Computed values

Formula  Symmetry  System  Functional  Remark  Result
clean InAs(110)  -  reaction Sn (adatom) + In (top layer) → Sn (top layer) + In (adatom) (an adatom's exchange into the top layer), 1.57 nm² cell  r²SCAN+rVV10  not checked against measurements  reaction energy -0.43 eV
CCHCHCHC adsorbed on tetragonal MoSi2(110) with mixed Mo/Si termination  -  -  RPBE//rev-vdW-DF2  the same calculation in rev-vdW-DF2 missed its lab check  formation energy (against CH4(g) and H2(g)) 6.81 eV
gas-phase DEA process e⁻ + Mn(OH) → Mn + OH⁻  -  -  PBE0-D3(BJ)//ωB97X-D3(BJ)  not checked against measurements  thermochemical threshold energy at 0 K 1.86 eV
Al3Ta  I4/mmm  0.2 at.% excess Ta, D022 structure  r²SCAN + transition-state theory with r²SCAN vibrations  this method missed its lab check on diffusion in compounds; a lower path may exist  Arrhenius activation energy at 300 °C of the net-transport (not tracer) diffusivity of Al (along c) 2.70 eV; log10 of the net-transport (not tracer) diffusivity of Al in cm²/s at 100 °C (along c) -38.4; log10 of the net-transport (not tracer) diffusivity of Al in cm²/s at 300 °C (along c) -25.6; log10 of the net-transport (not tracer) diffusivity of Al in cm²/s at 400 °C (along c) -22.1; prefactor of the net-transport (not tracer) diffusivity of Al (along c) 0.01 cm²/s; activation volume of the net-transport (not tracer) diffusivity of Al (along c) 0.94 atomic volumes
cleavage of the Si-N bond in Si(OH)3-NHSiH3 (Si3N4 cluster model) by aqueous HF in the presence of H3PO4  -  associative mechanism, 3 additional explicit waters, preformed etchant complex at 1 mol/L  B3LYP-D4/C-PCM  this method missed its lab check; ωB97M-V's Si-N barriers are far below those from measured etch rates  Gibbs energy rise at 25 °C (between the two points that set ωB97M-V's barrier) 35.9 kJ/mol
gaseous InFBr  -  name: bromofluoroindium  PBE0-D3(BJ)//ωB97X-D3(BJ)  not checked against measurements  vertical ionization energy 9.30 eV; adiabatic ionization energy 8.35 eV; vertical electron affinity 2.64 eV; adiabatic electron affinity 3.15 eV; anion vertical detachment energy 3.49 eV
N dopant at the O site of amorphous In-Zn-O with cation ratio In:Zn = 1:5  -  O site originally coordinated by four Zn atoms at 1.93, 1.99, 2.04 and 2.07 Å  DD-PBE0  a learned potential made the glass; not checked against measurements, and a related check on crystals missed; a single hole may be bound too weakly; one site in one model  transition level below conduction band (+1/0) 0.35 eV; transition level below conduction band (0/-1) 0.78 eV; transition level above valence band (+1/0) 2.32 eV; transition level above valence band (0/-1) 1.89 eV
wurtzite GaN with 4.17% Mg and 4.17% Si on the cation sublattice  -  0 GPa, Ga44Mg2Si2N48 quasirandom supercell, single configuration  r²SCAN+rVV10  -  mean Bader charge of Ga 1.67 e; mean Bader charge of Mg 1.70 e; mean Bader charge of Si 3.14 e; mean Bader charge of N -1.73 e
hydroxylated (0001) face of wurtzite-phase ZnO with bridging OH at an areal density of 5.6 nm⁻²  -  band of the antisymmetric deformation of CH3 bonded to Si (6 modes per cell) at the reacting site after the step O-H* + SiMe3(NMe2) → O-SiMe3* + HNMe2, simulation cell of 1.1 nm²  rev-vdW-DF2  not checked against measurements; the slab has an unscreened polarization field; the product may have lower forms  infrared intensity (per cell, field normal to the surface) 4.6 km/mol
gaseous Ir(O)H⁺  -  cation of: hydridooxoiridium  ωB97M-V//ωB97X-D3(BJ)  -  ground-state spin multiplicity 4
deposition of Mo(s) from MoCl4(g) and 4/3 NH3(g), releasing 2/3 N2(g) and 4 HCl(g)  -  -  r²SCAN+rVV10//rev-vdW-DF2  this method missed its lab check, putting depositions too far uphill  electronic reaction energy 2.16 eV; reaction free energy with each gas at 1 bar (200 °C) 0.45 eV; reaction free energy with each gas at 1 bar (300 °C) 0.18 eV; reaction free energy with each gas at 1 bar (400 °C) -0.10 eV
the 180° domain wall on (010) in polar orthorhombic (Pca21) Zr0.821Ti0.179O2  -  with the tetragonal pattern reversed and the polar layers in register, which is locally Pbca, one random arrangement of 168 sites  r²SCAN+rVV10  -  mean bond length of Zr (inside a domain) 2.161 Å; mean bond length of Ti (inside a domain) 2.033 Å; mean bond length of Zr (at the wall) 2.159 Å
amorphous SiO2 surface bearing 4.1 OH groups per nm²  -  reaction O-[C4H12NSi]* + Hf(OtBu)4 → O-Hf(OtBu)3* + [C4H12NSi]OtBu (Hf(OtBu)4 = tetrakis(tert-butoxo)hafnium) at a full inhibitor layer of bis(dimethylamino)dimethylsilane (bound by SiMe2(NMe2)2 + H* → SiC4H12N* + C2H7N; 2.1 per nm²), supercell area of 1.45 nm²  r²SCAN+rVV10  not checked against measurements; one patch of a glass that a learned potential made; the slab has a lower form  transition-state energy (relative to the separated reactants) 1.99 eV; reaction energy (from the separated reactants to the adsorbed products) 1.28 eV; reaction energy (from the separated reactants to the separated products) 0.22 eV
Cu on the Si site at the coincidence interface between tetragonal MoSi2(110) and Ti-terminated TiN(111)  -  substituting at the Si site of greatest compression, areal density one solute per 0.71 nm², 4:9 cell matching, rotation angle 0.1°, TiN in-plane strains of 0.9% and 0.6%  r2SCAN  not checked against measurements; an idealized interface, with no sites tried inside the TiN  segregation energy from a substitutional site in bulk MoSi2 (negative if bound) -0.66 eV
the reaction TiF4* + H* → TiF3* + HF* on Si-terminated C54-TiSi2(111)  -  -  RPBE//rev-vdW-DF2  the saddle is only one stage's, and another may be higher; DFT didn't follow the whole path  activation barrier from the separately adsorbed reactants 1.74 eV
interstitial O impurity at an asymmetric Σ27 grain boundary in fcc Cu, (1 -4 1)/(-11 -4 5), misorientation 35.4°  -  site 1 of 91, sorted from most to least stable with an ML potential, 1.23 solute atoms nm⁻²  r2SCAN  -  shortest O-Cu distance 1.98 Å; Bader charge of the O solute -1.10 e; Voronoi volume of the O solute 10.0 Å³
HfSiO4 (hafnium silicate)  I41/amd  silicon-on-hafnium antisite defect, minimum-energy configuration at every charge state  HSE06  the supercell may bias an open shell's anisotropy; it may have changed its form; not checked against measurements  change in formation energy at +2% biaxial strain in the (001) plane (charge -1, Fermi level at the valence band top) -268 meV
Si-rich hydrogenated amorphous silicon nitride (a-SiN:H, 13 at.% H, Si52N56H16 supercell)  -  reaction Si-N + NH3 → Si-NH2 + H-N of one molecule with one Si-N bond, one scissile bond of 1.78 Å, chosen for a low-energy TS, Si under attack linked to 3 N and 1 Si, leaving-group N linked to 3 Si at 103° and 113° to the scissile bond  r²SCAN+rVV10  this method missed its lab check on reaction energies; the glass is a bond-switching model  free energy of reaction (each gas at 1 bar, 25 °C) 0.26 eV; free energy of reaction (each gas at 1 bar, 400 °C) 0.88 eV; free energy of reaction (each gas at 1 bar, 900 °C) 1.64 eV
gaseous In(NEtMe)3⁺  -  doublet, cation of: tris(ethylmethylamido)indium  ωB97X-D3(BJ)  -  Hirshfeld charge on the In atom 0.69 e; least positive Hirshfeld charge on one ethylmethylamido ligand -0.05 e; most positive Hirshfeld charge on one ethylmethylamido ligand 0.40 e; Hirshfeld spin population on the In atom 0.01; lowest Hirshfeld spin population on one ethylmethylamido ligand 0.01; highest Hirshfeld spin population on one ethylmethylamido ligand 0.97
slab model of the orthorhombic Pbcn Hf0.5Zr0.5O2 (010) surface (free-standing, 6 cation layers)  -  indexed with a = 4.9 Å, b = 5.7 Å, c = 5.2 Å, alternating Hf/Zr layers, no adsorbates  HSE06 on r²SCAN+rVV10 geometries  not checked against measurements; the k-mesh can miss a band edge  electron affinity (from the bulk band edge, face with the higher vacuum level) 2.45 eV; electron affinity (from the bulk band edge, face with the lower vacuum level) 2.14 eV
Mn substituting for Al at the Σ5 (310)[001] symmetric tilt grain boundary in θ-CuAl2  -  substituting for Al 2.2 Å from the boundary plane, one solute atom per 0.91 nm²  r2SCAN  not checked against measurements  segregation energy from a substitutional site in bulk CuAl2 (negative if bound) -0.10 eV
gaseous BiF5  -  name: bismuth pentafluoride  ωB97X-D3(BJ)  -  Hirshfeld charge on the Bi atom 1.00 e; Hirshfeld charge on each F atom -0.20 e
low-density amorphous InGaZnO4 (5.53 g/cm³)  -  O atom (bonded to 2 Ga and 1 Zn at 1.85 to 1.96 Å), quenched structure 4, no defects  r2SCAN  such values missed their lab check; a learned potential made the glass  quadrupole coupling C_Q of ¹⁷O 5.20 MHz; field-gradient asymmetry η 0.47
layered hexagonal (held flat) AlN with Lu on 16.7% of the cation sites  -  clamped to the wurtzite phase's (0001) plane at +1% biaxial strain, one quasi-random Al40Lu8N48 cell  r²SCAN+rVV10  -  mean Bader charge of Al 2.52 e; mean Bader charge of Lu 1.90 e; mean Bader charge of N -2.41 e
gaseous CoF(CO)3⁺  -  cation of: tricarbonylfluorocobalt  ωB97M-V//ωB97X-D3(BJ)  a ground state's spin is unsure  ground-state spin multiplicity 4
ferroelectric Pca2_1 Hf0.5Zr0.5O2(001) film sandwiched between W(110) electrodes under short-circuit conditions  -  bcc tungsten constrained to the film's in-plane cell, ordered alloy 8 cationic layers thick, one domain, sharp interfaces, 1/2 surplus hydrogen per outer-layer cation on the top-electrode side, polarization defined against cubic fluorite and pointing away from that side  RPBE on r²SCAN+rVV10 geometries  not checked against measurements  shift of the top interface's electron barrier from the stoichiometric interface's 0.19 eV
cleavage of the Ge–H bond in the SiGe cluster model GeH(SiH3)F-H by aqueous F⁻  -  explicit solvation by 3 further H2O, 1 mol dm⁻³ etchant, by an associative mechanism  r²SCAN-D4/SMD//B3LYP-D4  this method missed its lab check; the change with temperature is unreliable; ωB97M-V's barriers for Ge and SiGe are far above those from measured etch rates  log10 of the Eyring rate per bond in s⁻¹ (80 °C, 1 mol/L of etchant) -6.3
Σ = 3 asymmetrical [1-10] tilt boundary (441)/(225) in b.c.c. tungsten  -  -  PBEsol  not checked against measurements  work of separation 5.54 J/m²
180°-twisted (antiparallel) SnSe2 bilayer whose stacking slides from AbC AcB to AbC BaC  -  P_⊥ = 1 GPa, sites bottom → top, anions uppercase  r²SCAN+rVV10  this method missed its lab check  width of a shear domain wall (Frenkel-Kontorova model) 2.88 nm
amorphous HfO2 bearing 6.7 OH groups per square nanometer  -  C atom (bonded to 3 H and Ga; one of 3 alike) of intact adsorbed GaMe3, coverage 0.84 × 10¹⁴ cm⁻²  r²SCAN ΔSCF on r²SCAN+rVV10 geometries  its lab check passed, but had no case like this; one small patch, and a learned potential made the glass  core-level C 1s binding energy (from the vacuum level of the adsorbate-free surface, calibrated to one measured line) 287.47 eV
a shorted capacitor of tetragonal (P4mm) PbTiO3 (001) between TiN(001) electrodes  -  17 cation planes thick, ending in TiO2, rock-salt TiN strained to fit the film, abrupt single-domain model  PBEsol on r²SCAN+rVV10 geometries  not checked against measurements; the electrode is strained by up to 8.1%; sensitive to the k-mesh; carriers spilled into the film in r2SCAN+rVV10, so barriers and fields reflect a pinned band edge, not the interface  out-of-plane electric field in the film (negative if it opposes the polarization) -1.3 MV/cm
gaseous SiClI  -  name: chloroiodosilylene  ωB97M-V//ωB97X-D3(BJ)  -  vertical ionization energy 9.38 eV; adiabatic ionization energy 9.12 eV